Formula & Symmetry & Functional & Highest zone-centre vibrational wavenumber excluding the longitudinal-optical (LO) shift [cm-1] \\
\hline
LuMoO4 & C2/c & r²SCAN & 810 \\